Calculated properties

Q: What does r²SCAN give for Cs4K3GaAs2 (C2/m, #12)?
A: The density is 2.32 g cm⁻³, the formation energy ΔE_cp relative to the most competing phases is 54 meV atom⁻¹, the cohesive energy per atom is 1.75 eV atom⁻¹ and the total density of states (TDOS) at E_F is 0.36 per eV per atom.